Relaxed structures from a DFT study of randomly placed Sn atoms on Al sites in Al (Fm-3m); 5.8 per 100 lattice sites

They can include metastable forms, forms that only their symmetry keeps from distorting, and reference structures, such as a clean host or a free molecule. Many lattices were held, and may come from another functional. Learned potentials proposed many of the starting structures, and made any amorphous part.

A periodic cell (196 Al and 12 Sn atoms), relaxed in PBEsol with the lattice free:
208
Lattice="4.0736 -10.1614 10.148 4.0765 -8.1565 -12.2062 14.2823 6.114 0.0073" pbc="T T T"
Al 8.13 -6.169 -10.268
Al 10.292 -4.153 -10.289
Al 6.06 -8.16 -10.204
Al 12.292 -6.133 -10.188
Al 18.359 -4.085 -10.155
Al 14.294 -4.15 -10.124
Al 16.392 -2.065 -10.08
Al 10.107 -10.16 -8.257
Al 12.298 -8.18 -8.22
Al 8.075 -8.109 -8.232
Al 6.005 -6.184 -8.18
Al 10.292 -6.102 -8.234
Al 18.343 -6.112 -8.16
Al 14.279 -2.064 -8.152
Al 6.1 -10.185 -8.139
Al 4.069 -8.189 -8.13
Al 14.308 -6.154 -8.131
Sn 8.079 -4.185 -8.076
Al 12.317 -4.138 -8.14
Al 16.305 -4.115 -8.147
Al 16.358 0.002 -8.072
Al 6.106 -12.298 -6.218
Al 8.144 -10.253 -6.199
Al 6.115 -8.131 -6.159
Al 18.367 -8.129 -6.152
Al 18.303 -4.106 -6.172
Al 16.307 -2.082 -6.164
Al 10.158 -12.23 -6.067
Al 14.276 -8.158 -6.106
Sn 10.165 -8.11 -6.126
Al 4.115 -6.116 -6.136
Al 12.329 -6.077 -6.103
Al 16.313 -6.139 -6.115
Al 14.319 -4.092 -6.108
Al 14.27 0.001 -6.126
Al 12.229 -10.145 -6.045
Al 8.043 -6.146 -6.007
Al 10.27 -4.185 -5.992
Al 6.004 -4.051 -6.02
Al 12.366 -2.073 -6.029
Al 8.083 -1.964 -5.975
Al 18.381 -10.109 -4.157
Al 10.161 -14.297 -4.089
Al 8.162 -12.307 -4.118
Al 16.379 -12.23 -4.098
Sn 6.114 -10.222 -4.079
Al 4.072 -8.156 -4.09
Al 16.305 -8.126 -4.076
Al 20.407 -8.124 -4.12
Al 18.308 -6.175 -4.092
Al 6.073 -6.121 -4.052
Al 14.302 -6.078 -4.084
Al 8.126 -4.114 -4.115
Al 16.348 -4.069 -4.111
Al 6.036 -1.983 -4.087
Al 10.278 -2.038 -4.142
Al 12.274 0.008 -4.093
Al 8.154 0.1 -4.093
Al 14.216 2.12 -4.079
Al 12.163 -12.229 -4.004
Al 10.128 -10.215 -4.031
Al 14.266 -10.101 -4.032
Al 8.141 -8.088 -3.953
Al 12.267 -8.069 -4.049
Al 10.198 -6.067 -3.965
Al 12.269 -4.103 -4.036
Al 4.097 -3.999 -4.029
Al 14.259 -2.117 -4.029
Sn 16.296 0.023 -4.009
Al 14.357 -12.225 -2.153
Al 10.14 -16.324 -2.085
Al 8.132 -14.267 -2.072
Al 12.202 -14.346 -2.122
Al 16.316 -14.332 -2.094
Al 10.074 -12.244 -2.114
Al 12.196 -10.074 -2.139
Al 16.292 -10.148 -2.127
Al 20.46 -10.11 -2.067
Al 18.425 -8.161 -2.098
Al 14.239 -8.074 -2.088
Al 16.316 -6.029 -2.101
Al 6.132 -12.286 -1.985
Sn 18.417 -12.205 -2.038
Al 8.189 -10.183 -1.978
Al 6.118 -8.101 -1.967
Al 10.196 -8.114 -2.032
Al 4.177 -6.119 -2.015
Al 12.248 -6.099 -2.012
Al 8.138 -6.047 -1.997
Al 6.082 -4.094 -2.024
Al 10.252 -4.104 -2.001
Al 14.26 -4.095 -2.032
Al 18.335 -4.088 -1.981
Al 2.015 -3.913 -2.032
Al 16.31 -2.189 -2.015
Al 4.087 -1.994 -2.033
Sn 8.181 -2.021 -2.036
Al 12.206 -2.05 -2.041
Al 14.132 -0.007 -2.025
Al 6.061 0.065 -2.042
Al 10.292 0.066 -2.041
Al 12.264 2.068 -2.039
Al 14.264 4.108 -2.041
Sn 12.164 -12.162 -0.156
Al 10.065 -14.325 -0.09
Al 14.264 -10.099 -0.095
Al 8.102 -16.301 -0.024
Al 8.169 -12.212 0.005
Al 16.311 -12.174 -0.038
Al 6.155 -10.171 -0.016
Al 10.124 -10.085 0.004
Al 4.122 -8.219 0.024
Al 8.143 -8.112 -0.026
Al 12.239 -8.135 -0.009
Sn 16.365 -8.08 -0.005
Al 20.416 -8.128 0.026
Al 6.09 -6.102 0.025
Al 10.208 -6.119 0
Al 14.23 -6.044 0.014
Al 18.436 -6.03 0.017
Al 12.236 -4.074 0
Al 16.313 -4.099 0.031
Al 4.083 -3.997 -0.03
Al 14.214 -2.108 -0.006
Al 2.005 -2.018 0.011
Al 6.059 -1.994 0.036
Al 4.044 -0.017 -0.006
Al 12.258 0.016 0.023
Sn 16.311 -0.009 -0.029
Al 8.189 0.09 0.024
Al 6.119 1.982 -0.004
Al 10.246 2.061 -0.011
Al 14.243 2.084 0.012
Al 12.308 4.034 0.004
Al 18.468 -10.154 0.076
Al 8.159 -4.12 0.083
Al 10.288 -2.006 0.051
Al 6.017 -4.061 1.944
Al 8.174 -1.953 1.913
Al 8.159 -14.227 2.019
Al 6.144 -12.167 2.016
Al 8.133 -10.127 2.03
Al 6.109 -8.155 2.024
Al 10.184 -8.127 2.013
Al 8.14 -6.19 1.975
Al 12.245 -6.111 2.013
Al 10.273 -4.069 1.986
Al 14.276 -4.067 2.043
Al 4.02 -2.01 2.019
Al 12.278 -2.022 2.039
Al 6.111 0.02 2.016
Al 10.25 0.039 2.006
Al 12.255 2.04 2.039
Sn 14.358 -12.154 2.117
Al 10.098 -12.128 2.091
Al 12.168 -10.092 2.087
Al 16.402 -10.128 2.082
Al 14.231 -8.137 2.077
Al 18.451 -8.081 2.103
Al 4.111 -6.127 2.063
Al 16.328 -6.024 2.106
Al 18.376 -4.064 2.052
Al 2.037 -4.02 2.082
Al 16.312 -2.107 2.074
Al 14.236 -0.001 2.081
Al 6.15 -14.16 4.028
Al 6.109 -10.15 4.047
Al 16.331 -8.094 4.04
Al 10.239 -6.182 4.002
Al 4.095 -4.093 4.036
Sn 8.081 -4.058 3.963
Al 12.29 -4.064 4.007
Al 10.266 -1.943 3.991
Al 16.319 -0.012 4.012
Al 8.117 -12.151 4.059
Al 10.151 -10.1 4.083
Al 14.293 -10.074 4.137
Al 4.056 -8.167 4.051
Al 8.138 -8.119 4.059
Al 12.237 -8.111 4.056
Al 6.054 -6.184 4.071
Al 14.278 -6.091 4.058
Al 18.37 -6.054 4.066
Al 16.309 -4.054 4.1
Al 14.287 -2.031 4.069
Al 12.258 0.022 4.066
Al 6.104 -12.171 6.072
Al 8.12 -10.137 6.076
Al 6.079 -8.165 6.09
Al 10.182 -8.103 6.089
Al 14.325 -8.117 6.086
Al 12.31 -6.176 6.084
Al 4.07 -6.125 6.059
Al 16.311 -6.068 6.071
Sn 10.247 -4.079 6.146
Al 18.366 -4.05 6.074
Al 14.271 -4.05 6.086
Al 16.324 -1.999 6.068
Al 12.297 -1.946 6.086
Al 8.088 -6.195 6.151
Al 16.377 -4.029 8.037
Al 6.091 -10.182 8.115
Al 8.113 -8.174 8.12
Al 12.255 -8.153 8.11
Al 4.07 -8.126 8.094
Al 14.307 -6.143 8.066
Al 10.196 -6.202 8.175
Al 18.321 -4.05 10.144

A periodic cell (196 Al and 12 Sn atoms), relaxed in PBEsol with the lattice free:
208
Lattice="4.0602 -8.1275 -12.1781 -12.2214 4.0469 -8.1211 8.1555 12.1909 -4.0474" pbc="T T T"
Al 0.019 8.075 -24.253
Al -1.897 4.054 -22.314
Al 0.047 6.073 -22.304
Sn -4.144 4.068 -20.358
Al 0.054 8.077 -20.362
Al -1.947 1.931 -20.333
Al 0.076 4.057 -20.327
Al 2.076 6.086 -20.299
Al -1.965 6.182 -20.326
Al -6.065 -2.078 -20.178
Al -3.984 -0.019 -20.216
Al 0.085 1.947 -18.254
Al 3.972 2.056 -18.331
Al 1.998 4.08 -18.264
Al 6.031 4.135 -18.318
Al 4.051 6.079 -18.265
Al 2.141 8.08 -18.255
Sn 0.012 10.111 -18.267
Al -6.072 -4.095 -18.243
Al -8.148 -2.038 -18.246
Al -4.029 -2.024 -18.244
Al -6.1 -0.048 -18.213
Al -2.004 0.003 -18.241
Al -4.084 1.928 -18.163
Sn -1.951 4.063 -18.183
Al -4.134 6.174 -18.202
Al 0.088 6.19 -18.245
Al -2.078 8.05 -18.239
Al -6.031 -2.061 -16.282
Al 2.002 -1.995 -16.276
Al -8.152 0.01 -16.274
Al -4.042 -4.08 -16.248
Sn -0.049 -4.088 -16.236
Al -2.103 -1.975 -16.21
Al -4.074 -0.013 -16.197
Al -0.014 -0.028 -16.224
Al 3.938 -0.033 -16.246
Al -6.11 1.999 -16.197
Al 2.015 2.036 -16.232
Sn 6.014 2.036 -16.156
Al 3.965 4.143 -16.227
Al 8.174 4.147 -16.166
Al -6.096 6.117 -16.221
Al 2.028 6.12 -16.199
Al 6.069 6.072 -16.218
Al -4.065 8.123 -16.215
Al 4.067 8.1 -16.189
Al -2.087 10.133 -16.182
Al 2.113 10.129 -16.167
Al -2.012 1.945 -16.147
Al -4.103 4.055 -16.15
Al 0.081 4.069 -16.142
Al -2.029 6.151 -16.134
Al 0.011 8.079 -16.137
Al 3.934 -2.056 -14.252
Al 6.062 -0.174 -14.276
Al -0.012 -6.175 -14.157
Al -4.081 -2.046 -14.181
Al -6.028 0.009 -14.196
Al -2.05 -0.013 -14.156
Al 1.935 0.008 -14.228
Al -8.085 1.937 -14.188
Al -4.048 2.027 -14.201
Al -0.013 2.03 -14.186
Al 3.936 2.114 -14.175
Al 8.225 2.157 -14.203
Al -6.117 4.058 -14.216
Al -2.022 4.053 -14.207
Al 2.01 4.098 -14.156
Al 10.212 4.105 -14.187
Al -4.057 6.078 -14.194
Al 0 6.09 -14.161
Al 4.043 6.109 -14.168
Al 8.104 6.109 -14.171
Al -6.022 8.083 -14.216
Al -2.032 8.128 -14.167
Al 2.034 8.12 -14.172
Al 6.088 8.1 -14.19
Al -4.057 10.113 -14.194
Al 4.093 10.116 -14.18
Al 0.008 10.16 -14.204
Al -2.088 12.12 -14.19
Al -2.124 -4.089 -14.138
Al 1.973 -4.006 -14.122
Al -0.06 -1.985 -14.132
Al 6.075 4.169 -14.138
Al -0.07 -4.085 -12.169
Al -2.072 -2.049 -12.151
Al -8.132 -0.036 -12.17
Al -4.056 -0.02 -12.17
Al -10.248 1.936 -12.18
Al -6.019 2.018 -12.224
Al -2.044 2.025 -12.174
Al 6.084 2.193 -12.192
Al -4.042 4.049 -12.197
Al -8.049 4.111 -12.206
Al -0.04 4.071 -12.169
Al 8.154 4.097 -12.156
Al -6.036 6.065 -12.185
Al -2.04 6.082 -12.187
Al 2.017 6.104 -12.165
Al 10.137 6.099 -12.219
Al -4.038 8.095 -12.169
Al -0.009 8.126 -12.189
Al 4.058 8.114 -12.153
Al 8.109 8.105 -12.185
Al -2.027 10.138 -12.176
Al 2.043 10.132 -12.169
Al -4.012 12.171 -12.153
Al 1.965 -6.071 -12.079
Al 1.93 -2.05 -12.117
Al -0.017 0.01 -12.136
Sn 4.064 0.017 -12.145
Al 1.934 2.088 -12.136
Al 4.025 4.088 -12.149
Al 6.089 6.103 -12.137
Al -5.975 10.125 -12.135
Al 0.014 12.107 -12.127
Al -2.061 14.209 -12.121
Al 3.998 -3.994 -12.04
Al 6.1 -2.105 -12.011
Al -2.072 -0.015 -10.168
Al -4.078 2.012 -10.153
Al -2.058 4.049 -10.159
Al -10.171 4.071 -10.178
Al 1.996 4.079 -10.173
Al -4.037 6.081 -10.154
Al -0.034 6.088 -10.185
Al 4.05 6.067 -10.166
Al 8.18 6.096 -10.151
Al -6.051 8.056 -10.15
Al -2.036 8.112 -10.177
Al 1.995 8.119 -10.182
Al 6.109 8.103 -10.175
Al -7.973 10.095 -10.209
Al -4.011 10.125 -10.157
Al -0.017 10.127 -10.163
Al 4.061 10.17 -10.159
Al -2.008 12.167 -10.15
Al 2.026 12.164 -10.166
Al 0.01 14.2 -10.178
Al 1.973 -4.071 -10.133
Al -0.062 -2.059 -10.144
Al -6.033 -0.078 -10.141
Al 1.951 0.005 -10.058
Sn -8.114 2.02 -10.139
Al -0.052 2.043 -10.146
Al 4.073 2.106 -10.098
Al -6.003 4.094 -10.142
Al 6.108 4.1 -10.131
Al -8.063 6.012 -10.128
Al 4.048 -2.057 -10.045
Al 6.149 0.009 -10.004
Al 4.043 8.1 -8.304
Al 1.986 -2.107 -8.176
Al -0.108 -0.013 -8.177
Al 4.121 0.019 -8.163
Al -2.065 2.018 -8.157
Al 2.005 2.104 -8.187
Al -0.03 4.055 -8.165
Al 4.068 4.062 -8.163
Al -2.041 6.084 -8.16
Al 1.953 6.073 -8.209
Al 6.177 6.103 -8.177
Al -0.065 8.111 -8.187
Al 6.156 10.12 -8.195
Al 1.948 10.162 -8.191
Al 4.048 12.232 -8.184
Al 1.958 14.166 -8.156
Al -2.076 -2.066 -8.139
Al -4.069 -0.038 -8.139
Al -6.049 2.006 -8.081
Al -8.132 4.103 -8.062
Al -4.068 4.059 -8.118
Al -6.073 6.092 -8.115
Al -4.033 8.103 -8.147
Al 8.15 8.11 -8.129
Al -2.038 10.14 -8.143
Al -0.04 12.181 -8.148
Al -4.069 1.963 -6.174
Al -6.147 4.062 -6.15
Al -2.034 4.064 -6.188
Al -4.076 6.144 -6.152
Al -0.049 6.074 -6.162
Al 1.841 8.102 -6.209
Sn 4.099 10.066 -6.156
Al 1.977 -4.02 -6.11
Al -0.074 -2.105 -6.148
Al -2.047 -0.04 -6.139
Sn 2.043 -0.02 -6.135
Al -0.077 2.051 -6.125
Al 4.148 2.106 -6.133
Al 1.974 4.013 -6.108
Sn 4.081 6.156 -6.09
Al -2.023 8.103 -6.12
Al 6.293 8.12 -6.065
Al 8.179 10.184 -6.063
Al 6.097 12.145 -6.067
Al -2.061 1.945 -4.15
Al -0.109 4.102 -4.165
Al -0.065 -0.086 -4.094
Al 2.093 2.052 -4.11
Al 4.209 3.991 -4.079
Al 1.921 6.148 -4.148
Al 6.199 10.17 -3.986
Al 4.203 8.109 -3.887
Sn -0.069 2.012 -2.004
Sn 2.121 4.15 -2.024

A periodic cell (196 Al and 12 Sn atoms), relaxed in PBEsol with the lattice free:
208
Lattice="0.0034 8.1509 12.2096 -0.0142 -12.2041 8.1248 16.3092 0.0152 -0.0056" pbc="T T T"
Al -0.001 -2.027 2.025
Al 4.116 -2.022 2.016
Al 8.165 -2.006 2.019
Sn 12.171 -2.014 1.998
Al 2.058 0.013 2.012
Al 6.124 -0.038 2.047
Al 14.332 0.049 1.994
Al 10.108 0.079 2.037
Al 16.298 -4.111 3.976
Al 4.102 -4.038 4.034
Al 8.147 -4.041 4.035
Al 2.1 -1.999 3.974
Al 6.136 -2.026 4.047
Al 14.251 -2.006 4.025
Al 0.021 0.099 3.972
Al 14.259 -6.093 4.062
Al 12.209 -4.084 4.12
Al 10.113 -2.002 4.131
Al 4.109 -0.01 4.052
Al 8.134 -0.001 4.102
Al 12.176 0.046 4.134
Al 2.13 1.966 4.083
Al 6.104 2.023 4.103
Al 14.189 1.985 4.059
Al 10.167 1.988 4.164
Al 6.108 -8.14 5.899
Al 4.084 -6.108 5.915
Al 1.99 -8.163 6.012
Al 10.225 -8.129 6.021
Al 14.263 -8.14 6.043
Al 12.207 -6.11 6.05
Al 8.16 -6.029 6.005
Al 2.034 -4.118 5.967
Al 6.164 -4.036 6.021
Sn 0.002 -1.981 6.038
Al 4.077 -1.993 6.03
Al 16.268 -6.079 6.053
Al 10.181 -4.059 6.058
Al 14.211 -4.095 6.084
Al 8.134 -2.024 6.101
Al 12.232 -2.021 6.077
Al 6.103 0.003 6.067
Al 2.136 0.059 6.127
Al 14.197 0.078 6.088
Al 4.124 2.048 6.12
Al 8.125 2.048 6.104
Al 12.204 2.076 6.128
Al 6.115 4.078 6.122
Al 10.171 0.005 6.159
Al 0.007 1.915 6.159
Al 2.142 4.078 6.158
Al 14.199 4.087 6.206
Al 10.221 -10.267 8.034
Al 12.235 -8.153 8.015
Al 16.291 -8.189 8.038
Al 1.964 -6.13 8.005
Al 14.19 -6.107 8.041
Al 0.019 4.009 8.045
Al -0.002 -12.174 8.142
Al 6.093 -10.34 8.104
Al 2.015 -10.218 8.092
Al 14.248 -10.168 8.067
Sn 8.071 -8.174 8.052
Sn 4.151 -8.108 8.104
Al 6.204 -6.001 8.123
Al 10.227 -6.001 8.076
Sn 4.064 -4.096 8.126
Al 12.225 -4.055 8.092
Al -0.005 -4.04 8.09
Al 8.156 -4.043 8.122
Al 10.184 -2.1 8.058
Al 2.049 -2.006 8.14
Al 6.162 -1.994 8.131
Al 14.204 -2.018 8.147
Al 4.168 -0.003 8.109
Al 8.063 0.031 8.06
Al 12.263 0.023 8.092
Al 2.088 2.087 8.098
Al 6.12 2.062 8.131
Al 10.159 2.138 8.055
Al 14.25 2.068 8.126
Al 8.136 4.098 8.121
Al 12.186 4.12 8.134
Al 16.253 0.067 8.169
Al 4.126 4.082 8.155
Al 12.255 -10.292 10.129
Al -0.013 -10.164 10.075
Al 14.123 -8.187 10.085
Sn 16.287 -6.042 10.125
Al 12.224 -2.086 10.124
Sn 10.084 0.021 10.101
Al 14.306 0.035 10.128
Al 12.242 2.116 10.083
Al 14.213 4.071 10.133
Sn 0.046 6.088 10.134
Al 8.137 6.118 10.147
Al 4.102 -10.241 10.2
Al 8.058 -10.244 10.226
Al 2.084 -8.205 10.172
Sn 10.269 -8.134 10.225
Al 8.125 -6.001 10.241
Al 12.292 -6 10.165
Al 10.182 -4.051 10.169
Al 14.207 -3.995 10.159
Al 8.08 -2.099 10.188
Al 16.242 -2.072 10.164
Sn 2.043 0.048 10.23
Al 6.152 0.026 10.198
Al 4.188 2.082 10.187
Al 8.057 2.144 10.174
Al 16.263 2.166 10.169
Al 2.133 3.996 10.184
Al 6.109 4.135 10.18
Al 10.155 4.074 10.153
Al 4.066 6.116 10.183
Al 12.226 6.104 10.182
Al 6.119 -8.116 10.315
Al 4.044 -6.087 10.315
Al 6.135 -4.066 10.265
Al 2.046 -3.949 10.273
Al 4.175 -1.995 10.26
Al 12.211 4.012 12.139
Al 10.121 6.112 12.119
Al 4.063 -8.152 12.231
Al 12.207 -4.001 12.23
Al 14.314 -2.078 12.226
Al 6.121 2.076 12.239
Al 10.099 2.149 12.248
Al 14.331 2.13 12.201
Al 4.111 4.093 12.224
Al 8.112 4.122 12.207
Al 6.119 6.143 12.199
Al 14.279 6.108 12.187
Al 4.072 8.145 12.199
Al 8.163 8.138 12.181
Sn 16.277 -8.193 12.295
Al 8.103 -8.118 12.27
Al 12.302 -8.112 12.281
Al 6.107 -6.084 12.255
Al 2.106 -6.035 12.303
Al 10.194 -5.994 12.264
Al 14.168 -6.005 12.288
Al 8.131 -4.058 12.26
Al 0.005 -4.033 12.313
Al 4.1 -4.028 12.25
Al 10.114 -2.108 12.27
Al 2.039 -2.048 12.31
Al 6.14 -2.012 12.265
Al 4.162 0.033 12.3
Al 8.091 0.024 12.281
Sn 12.282 0.036 12.278
Al 16.221 0.025 12.252
Al 2.068 2.112 12.299
Al 0.041 4.053 12.283
Al 2.108 6.112 12.268
Al 10.169 -8.085 14.195
Al 4.121 -6.088 14.242
Al 8.137 -6.088 14.248
Al 6.117 -4.057 14.244
Al 2.037 0.017 14.217
Al 0.009 2.02 14.245
Al 14.31 4.045 14.233
Al 6.128 4.112 14.228
Al 12.18 -6.051 14.257
Al -0.007 -6.034 14.325
Al 10.165 -4.054 14.29
Al 2.069 -4.047 14.281
Al 14.239 -4.022 14.27
Al 12.211 -2.076 14.317
Al -0.005 -1.997 14.259
Al 4.09 -2.029 14.254
Al 8.137 -2.021 14.276
Al 6.118 0.02 14.29
Al 10.123 0.025 14.282
Al 14.322 0.036 14.331
Al 4.096 2.077 14.26
Al 8.122 2.06 14.254
Al 12.214 2.161 14.302
Al 2.072 4.1 14.265
Al 10.102 4.069 14.251
Al 2.128 -6.099 16.216
Al 14.187 -6.059 16.228
Al 8.137 -4.083 16.246
Al -0.006 -3.983 16.216
Al 6.113 -2.052 16.238
Al 2.038 -2.02 16.239
Al 4.045 -0.004 16.216
Al 12.219 0.036 16.225
Al 2.027 2.028 16.216
Al 6.132 2.08 16.224
Al 6.104 -6.093 16.264
Al 10.163 -6.104 16.273
Al 4.096 -4.068 16.252
Al 12.201 -4.066 16.286
Al 10.178 -2.024 16.269
Al 14.262 -2.003 16.263
Al 0.011 0.011 16.283
Al 8.166 0.017 16.271
Al 10.176 2.063 16.253
Al 4.091 -2.063 18.216
Al 8.138 -2.116 18.206
Al 12.223 -2.004 18.232
Al 6.097 -4.094 18.268
Al 10.18 -4.08 18.252
Al 2.092 -4.01 18.27
Al 14.224 -3.998 18.271
Al -0.007 -2.057 18.274
Al 12.232 -4.016 20.229
